| Compound | System | Theory | Remark | Result |
|---|---|---|---|---|
| a-Si3N4 with 4.3 NH2/nm² and 4.3 NH/nm² | reaction [C2H3O2]* + Hf(OtBu)4 → OtBu* + [C2H3O2]Hf(OtBu)3 (Hf(OtBu)4 = tetrakis(tert-butoxo)hafnium) at a full inhibitor layer of acetic acid (bound by AcOH + NH2* → C2H3O2* + NH3; 4.3 per nm²), in-plane cell area 1.16 nm², pressure of the gas 10 Pa | transition-state theory on optB88-vdW//r²SCAN+rVV10 | not checked against measurements; a higher saddle may lie on the way; crowded by its periodic images; from a constrained structure, not a true saddle; its edge-sharing tetrahedra may be unusually reactive; one patch of a glass that a learned potential made; the slab has a lower form; with estimated vibrations | log10 of the first-order rate constant for reaction of the adsorbed species, in s⁻¹, at 250 °C -16.1 |
| amorphous SiO2 with 4.1 OH per nm² | reaction O-[C4H12NSi]* + MoF6 → O-MoF5* + [C4H12NSi]F at a full inhibitor layer of bis(dimethylamino)dimethylsilane (bound by SiMe2(NMe2)2 + H* → SiC4H12N* + C2H7N; 2.1 per nm²), less one molecule per cell,, 1.45 nm² cell, gas at 10 Pa | transition-state theory on rev-vdW-DF2//r²SCAN+rVV10 | not checked against measurements; its electronic state is in doubt; one patch of a glass that a learned potential made; the reference layer relaxed to a lower form; the slab has a lower form; with estimated vibrations | log10 of the first-order rate constant for reaction of the adsorbed species, in s⁻¹, at 400 °C -3.3 |
| clean (0001) surface of ruthenium | reaction [C4H9S]* + Hf(OiPr)4 → OiPr* + [C4H9S]Hf(OiPr)3 (Hf(OiPr)4 = tetraisopropoxohafnium) at a full inhibitor layer of butanethiol (bound by BuSH → C4H9S* + ½ H2; 5.7 per nm²), less one molecule per cell,, in-plane cell area 1.57 nm², pressure of the gas 10 Pa | transition-state theory on optB88-vdW//r²SCAN+rVV10 | not checked against measurements; a structure isn't fully relaxed; from a constrained structure, not a true saddle; with estimated vibrations | log10 of the first-order rate constant for reaction of the adsorbed species, in s⁻¹, at 250 °C -35.5 |
| a-HfO2 (6.7 OH/nm²) | reaction [I]* + Hf(NMe2)4 → NMe2* + [I]Hf(NMe2)3 (Hf(NMe2)4 = tetrakis(dimethylamido)hafnium) at a full inhibitor layer of iodoethane (bound by EtI → C2H5* + I*; 1.7 per nm²), in-plane cell area 1.19 nm², pressure of the gas 10 Pa | transition-state theory on ωB97M-V//r²SCAN+rVV10 | not checked against measurements; crowded by its periodic images; from a constrained structure, not a true saddle; one patch of a glass that a learned potential made; the constraint may raise the top; with estimated vibrations | log10 of the first-order rate constant for reaction of the adsorbed species, in s⁻¹, at 250 °C 7.8 |
| clean (111) surface of copper | reaction HfCp(NMe2)3 → Hf(C5H5)(NMe2)2* + NMe2* (HfCp(NMe2)3 = (cyclopentadienyl)tris(dimethylamido)hafnium) at a full inhibitor layer of butyl(dimethylamino)dimethylsilane (bound by SiMe2(nBu)(NMe2) → SiC8H20N* + ½ H2; 1.3 per nm²), less one molecule per cell,, in-plane cell area 1.48 nm², pressure of the gas 10 Pa | transition-state theory on rev-vdW-DF2//r²SCAN+rVV10 | not checked against measurements; the inhibitors move aside, over an unknown barrier; with estimated vibrations | log10 of the first-order rate constant for reaction of the adsorbed species, in s⁻¹, at 250 °C -0.9 |
| a-Al2O3 (7.2 OH/nm²) | reaction HBpin → B(pin)* + H* (HBpin = pinacolborane), in-plane cell area 1.11 nm², pressure of the gas 10 Pa | transition-state theory on HSE06-D3(BJ)//r²SCAN+rVV10 | r2SCAN+rVV10 missed its lab check on sticking probabilities; includes a surface proton's move; one patch of a glass that a learned potential made; the slab has a lower form; with estimated vibrations | log10 of the first-order rate constant for reaction of the adsorbed species, in s⁻¹, at 250 °C 4.4 |
| a-InGaZnO4 (6.9 OH/nm²) | reaction O-H* + Hf(NMe2)4 → O-Hf(NMe2)3* + HNMe2 (Hf(NMe2)4 = tetrakis(dimethylamido)hafnium) at a full inhibitor layer of aniline (bound by aniline + OH* → C6H6N* + H2O; 4.3 per nm²), in-plane cell area 1.16 nm², pressure of the gas 10 Pa | transition-state theory on HSE06-D3(BJ)//r²SCAN+rVV10 | not checked against measurements; a higher saddle may lie on the way; its electronic state is in doubt; may be too low, as electrons probably enter the slab's coarsely sampled conduction band; one patch of a glass that a learned potential made; the slab has a lower form; with estimated vibrations | log10 of the first-order rate constant for reaction of the adsorbed species, in s⁻¹, at 250 °C -31.4 |
| clean (110) surface of molybdenum | reaction [C5H7O2]* + MoO2Cl2 → Cl* + [C5H7O2]MoO2Cl* at a full inhibitor layer of acetylacetone (enol) (bound by Hacac → C5H7O2* + ½ H2; 3.3 per nm²), in-plane cell area 1.54 nm², pressure of the gas 10 Pa | transition-state theory on optB88-vdW//r²SCAN+rVV10 | not checked against measurements; an unconfirmed saddle; the adsorbed precursor is ionized, so this holds only at about one per cell; with estimated vibrations | log10 of the first-order rate constant for reaction of the adsorbed species, in s⁻¹, at 400 °C -0.1 |
| hydroxylated monoclinic ZrO2(-111), with 4.5 bridging OH per nm² | reaction O-H* + MoCp2H2 → O-MoH(C5H5)2* + H2 (MoCp2H2 = bis(cyclopentadienyl)dihydridomolybdenum), 1.33 nm² cell, gas at 10 Pa | transition-state theory on ωB97M-V//r²SCAN+rVV10 | r2SCAN+rVV10 missed its lab check on sticking probabilities; includes a rearrangement of the surface; with estimated vibrations | log10 of the first-order rate constant for reaction of the adsorbed species, in s⁻¹, at 250 °C -8.6 |
| bare W(110) | reaction [C2H5S]* + HfCl4 → Cl* + [C2H5S]HfCl3* at a full inhibitor layer of diethyl sulfide (bound by Et2S → C2H5S* + C2H5*; 2.7 per nm²), 1.48 nm² cell, gas at 10 Pa | transition-state theory on optB88-vdW//r²SCAN+rVV10 | not checked against measurements; an unconfirmed saddle; with estimated vibrations | log10 of the first-order rate constant for reaction of the adsorbed species, in s⁻¹, at 250 °C 10.4 |
| amorphous Si2N2O functionalized with NH2 at 1.7/nm², OH at 3.4/nm² and NH at 3.4/nm² | reaction N-H* + Ge2H6 → N-GeH2(GeH3)* + H2, in-plane cell area 1.18 nm², pressure of the gas 10 Pa | transition-state theory on HSE06-D3(BJ)//r²SCAN+rVV10 | r2SCAN+rVV10 missed its lab check on sticking probabilities; its edge-sharing tetrahedra may be unusually reactive; one patch of a glass that a learned potential made; the slab has a lower form; with estimated vibrations | log10 of the first-order rate constant for reaction of the adsorbed species, in s⁻¹, at 250 °C -6.3 |
| TiN (100), bare | reaction [C2H3O2]* + MoF6 → F* + [C2H3O2]MoF5* at a full inhibitor layer of acetic acid (bound by AcOH → C2H3O2* + ½ H2; 5.6 per nm²), in-plane cell area 1.78 nm², pressure of the gas 10 Pa | transition-state theory on optB88-vdW//r²SCAN+rVV10 | not checked against measurements; each molecule is taken to wait as the bound ion; from a constrained structure, not a true saddle; its electronic state is in doubt; the adsorbed precursor is ionized, so this holds only at about one per cell; with estimated vibrations | log10 of the first-order rate constant for reaction of the adsorbed species, in s⁻¹, at 400 °C 5.3 |
| 2×1 reconstruction of the Si0.5Ge0.5 (100) surface terminated with one hydrogen per dimerized atom | reaction Ge-H* + PH3 → Ge-PH2* + H2, in-plane cell area 1.22 nm², pressure of the gas 10 Pa | transition-state theory on rev-vdW-DF2//r²SCAN+rVV10 | this method missed its lab check on sticking probabilities; one random arrangement of the alloy; with estimated vibrations | log10 of the first-order rate constant for reaction of the adsorbed species, in s⁻¹, at 250 °C -6.4 |
| model of the native oxide film on cobalt, wurtzite CoO(0001) with bridging OH at a surface density of 5.7 nm⁻² | reaction [C2H3O2]* + MoCl5 → Cl* + [C2H3O2]MoCl4* at a full inhibitor layer of acetic acid (bound by AcOH + OH* → C2H3O2* + H2O; 5.7 per nm²), less one molecule per cell,, in-plane cell area 1.40 nm², pressure of the gas 10 Pa | transition-state theory on HSE06-D3(BJ)//r²SCAN+rVV10 | not checked against measurements; from a constrained structure, not a true saddle; its electronic state is in doubt; with estimated vibrations | log10 of the first-order rate constant for reaction of the adsorbed species, in s⁻¹, at 400 °C 9.2 |
| amorphous RuO2 film on Ru(0001) bearing 3.8 OH/nm² (model of the native oxide on Ru) | reaction Ru(tmm)(CO)3 → Ru(tmm)(CO)2* + CO (Ru(tmm)(CO)3 = tricarbonyl(trimethylenemethane)ruthenium) at a full inhibitor layer of butanethiol (bound by BuSH + OH* → C4H9S* + H2O; 3.8 per nm²), less one molecule per cell,, in-plane cell area 1.57 nm², pressure of the gas 10 Pa | transition-state theory on rev-vdW-DF2//r²SCAN+rVV10 | not checked against measurements; a spectator ligand has slipped on or left its metal; an unconfirmed saddle; its electronic state is in doubt; one patch of a glass that a learned potential made; the reference layer relaxed to a lower form; with estimated vibrations | log10 of the first-order rate constant for reaction of the adsorbed species, in s⁻¹, at 250 °C -13.0 |
| a-WO3 with 4.1 OH/nm² (W native oxide model) | reaction butanal → butanal* (bound by its C and its O), in-plane cell area 1.46 nm², pressure of the gas 10 Pa | transition-state theory on HSE06-D3(BJ)//r²SCAN+rVV10 | r2SCAN+rVV10 missed its lab check on sticking probabilities; a higher saddle may lie on the way; an unconfirmed saddle; from a constrained structure, not a true saddle; one patch of a glass that a learned potential made; with estimated vibrations | log10 of the first-order rate constant for reaction of the adsorbed species, in s⁻¹, at 250 °C 2.0 |